At the detailed balance with unit sticking on rev-vdW-DF2 level, Al(CH3)2I adsorbed on Al-terminated D023-ZrAl3(110) (remark: this method missed its lab check on binding energies; some starts fell apart, so it may be short-lived) shows a log10 of the rate constant for desorption in s⁻¹ at 200 °C of 3.1, a log10 of the rate constant for desorption in s⁻¹ at 300 °C of 5.6 and a log10 of the rate constant for desorption in s⁻¹ at 400 °C of 7.4.
According to DD-PBE0 on HSE06 geometries, Ge on La's site next to a vacancy of O in hexagonal La2O3 in P-3m1 (charge 0, spin 1/2, on the O site with 4 La at a mean 2.39 Å, about Cs symmetry, nucleus: Ge with 2 O at 1.91 Å, part of the defect and with the most spin) (remark: this charge is never the stable one) has a C_Q(⁷³Ge) of -28.8 MHz and a spin density integrated over the atom's Voronoi cell of 0.522 electrons.
According to RPBE//rev-vdW-DF2, the reaction AlCl3* → AlCl2* + Cl* on Al-terminated θ-CuAl2(001) precovered with 2.2 hfac per nm² (1.83 nm² cell, hfac: hexafluoroacetylacetonate) (remark: the surface itself rearranges; counts from the reactant's rearranged layer; the search may have missed a lower arrangement of the layer) has an E_TS − E(gas-phase reactant) of 0.89 eV.
At the optB86b-vdW on r2SCAN geometries level, Ru diffusing by the vacancy mechanism in RhAl in Pm-3m (starting from Ru on Al's site and a vacancy of Al, whose lowest pair has Ru moved to Rh's site, rich limits set by the pure elements or spontaneous vacancies, ignoring other compounds) (remark: the same calculation in r2SCAN missed its lab check; an upper bound; diffusion in real samples may be far faster) shows a Rh-rich activation energy for diffusion via equilibrium vacancies of 1.92 eV and an Al-rich activation energy for diffusion via equilibrium vacancies of 3.65 eV.